## LaBiO2S in P3m1
r2SCAN shifted to the HSE06 gap + SOC results
threshold energy for direct absorption of 1 per micrometer: 3.18 eV
computed blueshift of the absorption onset from the bandgap: 0.42 eV
threshold energy for direct absorption of 10 per micrometer: 3.28 eV
direct absorption coefficient at 589 nm: 0.00 per μm
photovoltaic efficiency limit of a 0.5 μm film from direct optical transitions: 2.5 %

## TlMnBr2F in P4/mmm
r2SCAN+U+rVV10 shifted to the HSE06 gap results
threshold energy for direct absorption of 1 per micrometer: 3.45 eV
computed blueshift of the absorption onset from the bandgap: 0.65 eV
threshold energy for direct absorption of 10 per micrometer: 4.43 eV
direct absorption coefficient at 589 nm: 0.00 per μm
photovoltaic efficiency limit of a 0.5 μm film from direct optical transitions: 1.4 %

## C16H15NO3S in P-1
r2SCAN+rVV10 shifted to the HSE06 gap results
threshold energy for direct absorption of 1 per micrometer: 3.93 eV
computed blueshift of the absorption onset from the bandgap: 0.05 eV
threshold energy for direct absorption of 10 per micrometer: 4.50 eV
direct absorption coefficient at 589 nm: 0.00 per μm
photovoltaic efficiency limit of a 0.5 μm film from direct optical transitions: 0.1 %

## Cs2ZnCl4 in Pnma
r2SCAN+rVV10 shifted to the HSE06 gap results
threshold energy for direct absorption of 1 per micrometer: 6.26 eV
computed blueshift of the absorption onset from the bandgap: 0.10 eV
threshold energy for direct absorption of 10 per micrometer: 6.95 eV
direct absorption coefficient at 589 nm: 0.00 per μm
photovoltaic efficiency limit of a 0.5 μm film from direct optical transitions: 0.0 %

## RbAuI2 in R-3m
r2SCAN+rVV10 shifted to the HSE06 gap results
threshold energy for direct absorption of 1 per micrometer: 4.68 eV
computed blueshift of the absorption onset from the bandgap: 0.52 eV
threshold energy for direct absorption of 10 per micrometer: 5.05 eV
direct absorption coefficient at 589 nm: 0.00 per μm
photovoltaic efficiency limit of a 0.5 μm film from direct optical transitions: 0.0 %

## TlCeBr4 in C2/c
r2SCAN+U shifted to the HSE06 gap results
threshold energy for direct absorption of 1 per micrometer: 5.15 eV
computed blueshift of the absorption onset from the bandgap: 0.92 eV
threshold energy for direct absorption of 10 per micrometer: 6.28 eV
direct absorption coefficient at 589 nm: 0.00 per μm
photovoltaic efficiency limit of a 0.5 μm film from direct optical transitions: 0.0 %

## Cs6H3ClF2 in C2/m
r2SCAN+rVV10 shifted to the HSE06 gap results
threshold energy for direct absorption of 1 per micrometer: 4.44 eV
computed blueshift of the absorption onset from the bandgap: 0.21 eV
threshold energy for direct absorption of 10 per micrometer: 4.62 eV
direct absorption coefficient at 589 nm: 0.00 per μm
photovoltaic efficiency limit of a 0.5 μm film from direct optical transitions: 0.0 %

## tetragonal Na3SbS4 in P-421c
r2SCAN shifted to the HSE06 gap results
threshold energy for direct absorption of 1 per micrometer: 3.52 eV
computed blueshift of the absorption onset from the bandgap: 0.40 eV
threshold energy for direct absorption of 10 per micrometer: 3.75 eV
direct absorption coefficient at 589 nm: 0.00 per μm
photovoltaic efficiency limit of a 0.5 μm film from direct optical transitions: 1.5 %

## LiBaLuO3 in Cmcm
r2SCAN shifted to the HSE06 gap results
threshold energy for direct absorption of 1 per micrometer: 4.80 eV
computed blueshift of the absorption onset from the bandgap: 0.41 eV
threshold energy for direct absorption of 10 per micrometer: 6.54 eV
direct absorption coefficient at 589 nm: 0.00 per μm
photovoltaic efficiency limit of a 0.5 μm film from direct optical transitions: 0.0 %

## Dy5(BO3)2F9 in C2/c
r2SCAN shifted to the HSE06 gap results
remark: 4f levels left out
threshold energy for direct absorption of 1 per micrometer: 8.33 eV
computed blueshift of the absorption onset from the bandgap: 0.34 eV
threshold energy for direct absorption of 10 per micrometer: 8.75 eV
direct absorption coefficient at 589 nm: 0.00 per μm
photovoltaic efficiency limit of a 0.5 μm film from direct optical transitions: 0.0 %

## C6H15Cl3N3P3 in P-1
r2SCAN+rVV10 shifted to the HSE06 gap results
threshold energy for direct absorption of 1 per micrometer: 4.18 eV
computed blueshift of the absorption onset from the bandgap: 0.00 eV
threshold energy for direct absorption of 10 per micrometer: 4.22 eV
direct absorption coefficient at 589 nm: 0.00 per μm
photovoltaic efficiency limit of a 0.5 μm film from direct optical transitions: 0.0 %

## LaV3O9 in P21/m
r2SCAN shifted to the HSE06 gap results
threshold energy for direct absorption of 1 per micrometer: 4.40 eV
computed blueshift of the absorption onset from the bandgap: 0.20 eV
threshold energy for direct absorption of 10 per micrometer: 4.59 eV
direct absorption coefficient at 589 nm: 0.00 per μm
photovoltaic efficiency limit of a 0.5 μm film from direct optical transitions: 0.0 %

## Li2GeVO5 in P4/nmm
r2SCAN+U shifted to the HSE06 gap results
threshold energy for direct absorption of 1 per micrometer: 4.09 eV
computed blueshift of the absorption onset from the bandgap: 0.35 eV
threshold energy for direct absorption of 10 per micrometer: 6.29 eV
direct absorption coefficient at 589 nm: 0.00 per μm
photovoltaic efficiency limit of a 0.5 μm film from direct optical transitions: 0.1 %

## LiNbF6 in R-3
r2SCAN shifted to the HSE06 gap results
threshold energy for direct absorption of 1 per micrometer: 7.66 eV
computed blueshift of the absorption onset from the bandgap: 0.05 eV
threshold energy for direct absorption of 10 per micrometer: 7.78 eV
direct absorption coefficient at 589 nm: 0.00 per μm
photovoltaic efficiency limit of a 0.5 μm film from direct optical transitions: 0.0 %

## K2MgHF3 in Immm
r2SCAN shifted to the HSE06 gap results
threshold energy for direct absorption of 1 per micrometer: 7.20 eV
computed blueshift of the absorption onset from the bandgap: 0.86 eV
threshold energy for direct absorption of 10 per micrometer: 7.82 eV
direct absorption coefficient at 589 nm: 0.00 per μm
photovoltaic efficiency limit of a 0.5 μm film from direct optical transitions: 0.0 %

## FeP3O9 in P-1
r2SCAN+U shifted to the HSE06 gap results
threshold energy for direct absorption of 1 per micrometer: 3.63 eV
computed blueshift of the absorption onset from the bandgap: 0.16 eV
threshold energy for direct absorption of 10 per micrometer: 3.83 eV
direct absorption coefficient at 589 nm: 0.00 per μm
photovoltaic efficiency limit of a 0.5 μm film from direct optical transitions: 0.8 %

## BaPt(SO4)2 in C2/m
r2SCAN shifted to the HSE06 gap results
threshold energy for direct absorption of 1 per micrometer: 5.87 eV
computed blueshift of the absorption onset from the bandgap: 2.06 eV
threshold energy for direct absorption of 10 per micrometer: 5.97 eV
direct absorption coefficient at 589 nm: 0.00 per μm
photovoltaic efficiency limit of a 0.5 μm film from direct optical transitions: 0.0 %

## LiZn2ReN4 in Pmn21
r2SCAN shifted to the HSE06 gap results
threshold energy for direct absorption of 1 per micrometer: 3.37 eV
computed blueshift of the absorption onset from the bandgap: 0.36 eV
threshold energy for direct absorption of 10 per micrometer: 3.44 eV
direct absorption coefficient at 589 nm: 0.00 per μm
photovoltaic efficiency limit of a 0.5 μm film from direct optical transitions: 1.6 %

## brown phase BaNd2CuO5
r2SCAN shifted to the HSE06 gap results
remark: 4f levels left out
threshold energy for direct absorption of 1 per micrometer: 3.89 eV
computed blueshift of the absorption onset from the bandgap: 0.30 eV
threshold energy for direct absorption of 10 per micrometer: 4.36 eV
direct absorption coefficient at 589 nm: 0.00 per μm
photovoltaic efficiency limit of a 0.5 μm film from direct optical transitions: 0.1 %

## Ga2HfCl6 in P-31m
r2SCAN+rVV10 shifted to the HSE06 gap results
threshold energy for direct absorption of 1 per micrometer: 3.82 eV
computed blueshift of the absorption onset from the bandgap: 0.04 eV
threshold energy for direct absorption of 10 per micrometer: 3.94 eV
direct absorption coefficient at 589 nm: 0.00 per μm
photovoltaic efficiency limit of a 0.5 μm film from direct optical transitions: 0.2 %

## C12H6F2N2O4Zn in Fdd2
r2SCAN+rVV10 shifted to the HSE06 gap results
threshold energy for direct absorption of 1 per micrometer: 4.76 eV
computed blueshift of the absorption onset from the bandgap: 0.15 eV
threshold energy for direct absorption of 10 per micrometer: 5.50 eV
direct absorption coefficient at 589 nm: 0.00 per μm
photovoltaic efficiency limit of a 0.5 μm film from direct optical transitions: 0.0 %

## C10H11BrO2 in P21
r2SCAN+rVV10 shifted to the HSE06 gap results
threshold energy for direct absorption of 1 per micrometer: 4.27 eV
computed blueshift of the absorption onset from the bandgap: 0.14 eV
threshold energy for direct absorption of 10 per micrometer: 4.35 eV
direct absorption coefficient at 589 nm: 0.00 per μm
photovoltaic efficiency limit of a 0.5 μm film from direct optical transitions: 0.0 %

## Gd2Si2O7 in P21/c
r2SCAN shifted to the HSE06 gap results
threshold energy for direct absorption of 1 per micrometer: 6.55 eV
computed blueshift of the absorption onset from the bandgap: 0.12 eV
threshold energy for direct absorption of 10 per micrometer: 7.52 eV
direct absorption coefficient at 589 nm: 0.00 per μm
photovoltaic efficiency limit of a 0.5 μm film from direct optical transitions: 0.0 %

## Be(NH3)2F2 in P21/c
r2SCAN+rVV10 shifted to the HSE06 gap results
threshold energy for direct absorption of 1 per micrometer: 8.21 eV
computed blueshift of the absorption onset from the bandgap: 0.06 eV
threshold energy for direct absorption of 10 per micrometer: 9.26 eV
direct absorption coefficient at 589 nm: 0.00 per μm
photovoltaic efficiency limit of a 0.5 μm film from direct optical transitions: 0.0 %

## C9H13NO4 in P21
r2SCAN+rVV10 shifted to the HSE06 gap results
threshold energy for direct absorption of 1 per micrometer: 5.50 eV
computed blueshift of the absorption onset from the bandgap: 0.03 eV
threshold energy for direct absorption of 10 per micrometer: 5.60 eV
direct absorption coefficient at 589 nm: 0.00 per μm
photovoltaic efficiency limit of a 0.5 μm film from direct optical transitions: 0.0 %

## Rb2KMg2F7 in I4/mmm
r2SCAN shifted to the HSE06 gap results
threshold energy for direct absorption of 1 per micrometer: 9.03 eV
computed blueshift of the absorption onset from the bandgap: 0.20 eV
threshold energy for direct absorption of 10 per micrometer: 10.37 eV
direct absorption coefficient at 589 nm: 0.00 per μm
photovoltaic efficiency limit of a 0.5 μm film from direct optical transitions: 0.0 %

## KGdBeS3 in Cmcm
r2SCAN shifted to the HSE06 gap results
threshold energy for direct absorption of 1 per micrometer: 3.68 eV
computed blueshift of the absorption onset from the bandgap: 0.13 eV
threshold energy for direct absorption of 10 per micrometer: 3.97 eV
direct absorption coefficient at 589 nm: 0.00 per μm
photovoltaic efficiency limit of a 0.5 μm film from direct optical transitions: 0.6 %

## Ag2MgBr4 in I-42m
r2SCAN+rVV10 shifted to the HSE06 gap results
threshold energy for direct absorption of 1 per micrometer: 3.52 eV
computed blueshift of the absorption onset from the bandgap: 0.03 eV
threshold energy for direct absorption of 10 per micrometer: 5.18 eV
direct absorption coefficient at 589 nm: 0.00 per μm
photovoltaic efficiency limit of a 0.5 μm film from direct optical transitions: 1.1 %

## La2CoFeO6 in R-3
r2SCAN+U shifted to the HSE06 gap results
threshold energy for direct absorption of 1 per micrometer: 3.52 eV
computed blueshift of the absorption onset from the bandgap: 0.49 eV
threshold energy for direct absorption of 10 per micrometer: 3.81 eV
direct absorption coefficient at 589 nm: 0.00 per μm
photovoltaic efficiency limit of a 0.5 μm film from direct optical transitions: 1.0 %

## C4H10CuN2O4 in C2/m
r2SCAN+rVV10 shifted to the HSE06 gap results
threshold energy for direct absorption of 1 per micrometer: 4.17 eV
computed blueshift of the absorption onset from the bandgap: 0.04 eV
threshold energy for direct absorption of 10 per micrometer: 4.24 eV
direct absorption coefficient at 589 nm: 0.00 per μm
photovoltaic efficiency limit of a 0.5 μm film from direct optical transitions: 0.0 %

## K2TeCl6 in P21/c
r2SCAN+rVV10 shifted to the HSE06 gap results
threshold energy for direct absorption of 1 per micrometer: 3.64 eV
computed blueshift of the absorption onset from the bandgap: 0.21 eV
threshold energy for direct absorption of 10 per micrometer: 3.76 eV
direct absorption coefficient at 589 nm: 0.00 per μm
photovoltaic efficiency limit of a 0.5 μm film from direct optical transitions: 0.7 %

## Pa2O5H2 in Cmmm
r2SCAN shifted to the HSE06 gap results
threshold energy for direct absorption of 1 per micrometer: 4.80 eV
computed blueshift of the absorption onset from the bandgap: 0.47 eV
threshold energy for direct absorption of 10 per micrometer: 5.11 eV
direct absorption coefficient at 589 nm: 0.00 per μm
photovoltaic efficiency limit of a 0.5 μm film from direct optical transitions: 0.0 %